Simulation summary

At the r2SCAN meta-GGA level, ScAcNa2Se4 [P2/m] shows a calculated smallest direct gap of 2.013 eV.

According to GLLB-SC, BeNa2GeSe3S [P1] (under biaxial strain of -1.5% in the (001) plane) has a calculated smallest direct gap of 3.896 eV.